Calculated properties

When the second intermediate in the aqueous cleavage of the Si-H bond of Si(GeH3)2(OH)-H (a cluster model of SiGe) by F⁻ (3 further explicit waters, etchant at 1 mol/L, associative path; at this point: with the bond broken and a new group on the center) is calculated with B3LYP-D4/C-PCM, the interatomic distance r(Si-H) for the bond to the departing group is 4.234 Å, the new-bond length d(Si–F) is 1.646 Å and the ∠(new ligand–central atom–leaving group) is 62 °.